When PbCdI₄ (R-3m, No. 166) is calculated with PBE+D3(BJ), the softest optical mode frequency at q = 0 (negative if unstable) is 15.79 1/cm.
When Mg4ZnO5 (I4/m) is calculated with rigid-ion Morse (force field), the softest optical mode frequency at q = 0 (negative if unstable) is 199.6 1/cm.